With r²SCAN+D3(BJ), we obtain for a neutral H interstitial in Ga6Al2Se5S3 (space group P3m1) (48-atom cell) a calculated width of the largest electronic gap close to E_F of 1.188 eV and a calculated HOMO-LUMO gap of 0.000 eV.